At the DFT-r2SCAN level, the (100) Co3Ti surface (I4/mmm, No. 139) (film thickness 3.6 Å) (remark: doubtful) shows a magnetic moment per atom of 0.91 μB per atom. At the DFT-PBEsol level, Pb7S5Se2 (P-1, No. 2) (remark: doubtful: it relaxed to a cell whose proportions differ from the given one's by over 8%) shows a compression modulus of 58 GPa. At the r2SCAN+D3(BJ)-ATM+SOC level, a neutral v_Se center in Sn2SSe2Te (C2/m, No. 12) (24-site supercell, all Δμ = 0 relative to the elemental phases) (remark: doubtful: it includes the strain energy of another functional's geometry) shows an energy of formation of 1.35 eV. At the BEEF-vdW level, Sb substituting for Cu in Ba2CuZnO4 (P4/mmm) (1 in 4) (remark: doubtful: it includes the strain energy of another functional's geometry) shows a substitution energy E_sub of 0.53 eV. According to HSEsol, the (001) Ni2Nb surface (I4/mmm, No. 139) (film thickness 3.9 Å) has a density of states N(E) averaged over approximately EF ± 0.2 eV of 0.892 states/eV per atom. According to DFT-PBEsol, the (10-10) PtPdGe surface (P63mc, No. 186) (film thickness 14.2 Å) has a work function φ of 4.79 eV. At the optPBE-vdW level, the (001) surface of HfZn2Ga2 (Cmcm) (7.7 Å film) shows a density of states N(E) averaged over approximately EF ± 0.2 eV of 0.518 states/eV per atom. At the DFT (LDA) level, SnVS2Se2 (Pm, No. 6) shows a density of states N(E) averaged over approximately EF ± 0.4 eV of 0.598 states/eV per atom, a spin polarisation near the Fermi level of 37.67 % and a maximum spin magnetic moment on a single atom of 0.783 μB. At the WC level, the (001) AlCaF6 surface (Fm-3m, No. 225) (film thickness 12.1 Å) (remark: doubtful: it includes the strain energy of another functional's geometry) shows a surface energy per unit area of 0.27 J m-2. At the r2SCAN+D3(BJ) level, the (100) Zn3Rh4Sb surface (I4/mmm, No. 139) (film thickness 4.3 Å) shows a work function φ of 4.70 eV. According to AM05, the (100) Ni5CoRh4 surface (C2/m, No. 12) (film thickness 19.1 Å) (remark: doubtful: it includes the strain energy of another functional's geometry) has a surface energy per unit area of 2.78 J m-2. According to mBEEF, the (0001) surface of Ca2Pd6Si (R-3m) (5.0 Å film) (remark: doubtful: it includes the strain energy of another functional's geometry) has a surface energy per unit area of 0.99 J m-2. At the DFT-HSE06 level, a Pb_Al center (site 4 of 4) in Al5Mn (P21/m, No. 11) (substitution level 1/30) shows a density of states N(E) averaged over approximately EF ± 0.4 eV of 0.323 states/eV per atom. At the DFT-r2SCAN level, a Ta_Zr center (next to 4 S and 2 Te) in Zr2Hf2S7Te (Pm, No. 6) (substitution level 1/4) shows a density of states N(E) averaged over approximately EF ± 0.4 eV of 0.252 states/eV per atom. According to DFT-PBEsol, Ba4SiCl4 (C2/m, No. 12) (remark: without LO-TO splitting) has a highest Γ-point phonon frequency of 235 1/cm. At the DFT-PBEsol level, a neutral v_O center (site 3 of 3) in Ti4CO5 (P-1, No. 2) (supercell size: 30 atoms) shows a density of states N(E) averaged over approximately EF ± 0.4 eV of 0.372 states/eV per atom. At the r2SCAN+rVV10 level, a neutral Ni vacancy (site 2 of 3) in Ni5Ga6 (C2/m) (33-atom cell) shows a density of states N(E) averaged over approximately EF ± 0.4 eV of 0.397 states/eV per atom. At the DFT-HSE06 level, Ga2AlInP3As (Cm) shows a calculated band gap of 1.97 eV. According to PET-OMAD-S (machine-learned potential), ordered Ta0.5Nb0.5C (I41/amd, No. 141) has a compression modulus of 289 GPa. According to DFT-PBEsol, a neutral v_Ni center (site 1 of 3) in Ni5Co4Fe3 (P2/m, No. 10) (supercell size: 24 atoms) has a density of states N(E) averaged over approximately EF ± 0.4 eV of 0.931 states/eV per atom, a spin polarisation near the Fermi level of -44.56 %, a net spin magnetic moment per cell of 34.57 μB and a maximum spin magnetic moment on a single atom of 2.783 μB. At the DFT (LDA) level, a Pt_Rh center in Ag2RhSr5 (P-1, No. 2) (substitution level 1/4) shows a density of states N(E) averaged over approximately EF ± 0.4 eV of 0.585 states/eV per atom. At the AM05 level, Zr substituting for Hf in HfNb2P (Cmcm) (1 in 6) (remark: doubtful: it includes the strain energy of another functional's geometry) shows a substitution energy E_sub of -0.06 eV. At the MACE-MPA-0+D3(BJ) (machine-learned potential) level, Na10AsPO8Te2 (P-4m2, No. 115) shows a polycrystalline transverse sound velocity of 2.375 km/s and a ΘD (elastic) of 295.7 K. At the PET-OMAD-S (machine-learned potential) level, Pt2HfMgSbAs (Fdd2, No. 43) shows a Voigt–Reuss–Hill shear modulus of 40.69 GPa, a Young's modulus E in the Hill approximation of 109.3 GPa, an ω_max(Γ) of the simulation cell of 264.2 1/cm, a MgHfPt2Sb2–MgHfPt2As2 mixing energy (I-42d endmembers as reference) of 11.70 meV/atom, a Poisson's ratio (Voigt–Reuss–Hill average) of 0.344 and a polycrystalline P-wave velocity of 3.954 km/s.